Cu segregated at the Σ9 (221)[1-10] symmetric tilt grain boundary in fcc Rh (one segregated atom for every 0.87 nm² of boundary) was studied in GGA-PBEsol (remark: the same calculation in r2SCAN missed its lab check), where its segregation energy at the most stable site, relative to a substitutional site in bulk Rh (negative = favorable segregation) equals -0.13 eV.